PBEsol on HSE06 geometries predicts that the O_i–Sn_Hf complex in monoclinic hafnia (charge +1, spin 1/2, about C1 symmetry, nucleus: Hf with 8 O at 2.09 to 2.27 Å, 2.16 Å from the atom with the most spin) has a local spin population from Voronoi analysis of -0.010 electrons.
r2SCAN on HSE06 geometries predicts that the complex formed by a vanadium-on-Si substitution and a Cl-on-C substitution in 4H-silicon carbide (P63mc) (4H polytype, charge 0, spin 1, on the quasi-cubic site of C and the quasi-cubic site of Si, about Cs symmetry, nucleus: Si with 4 C at 1.84 to 1.90 Å, 3.17 Å from the atom with the most spin, mean of 2 alike) has a local spin population from Voronoi analysis of 0.007 electrons.